{"compound": "SiHI2 adsorbed on Si-terminated NbSi2(10-12)", "method": "rev-vdW-DF2", "remark": "some starts fell apart, so it may be short-lived", "shortest bond from adsorbate Si to surface Nb [Å]": 2.57, "shortest bond from adsorbate I to surface Si [Å]": 3.11, "shortest bond from adsorbate I to surface Nb [Å]": 3.13, "longest I-Si bond length within the adsorbate [Å]": 2.68, "Si-H bond length within the adsorbate [Å]": 1.50}